Computed values

At the r²SCAN+rVV10 level, the reaction Ge-Se + H2 → Ge-H + H-Se of one molecule with one Ge-Se bond in amorphous GeSe (at one 2.38 Å bond picked as typical, with the attacked Ge bonded to 2 Se and 2 Ge, and the leaving Se to 2 Ge at an angle of 105° to the bond, in the product) (remark: a learned potential made the glass) shows a Ge–Se distance for the scissile bond (attacked to departing atom) of 3.08 Å, a Ge(attacked)–H(attacking, from the molecule) distance of 1.55 Å, a distance between the attacking H of the molecule and the transferred H of 2.28 Å and a distance between the leaving Se and the transferred H of 1.48 Å.